Ga5P2As2Sb (space group R3m)
functional: GW (G0W0@HSE06)
theoretical energy gap: 0.95 eV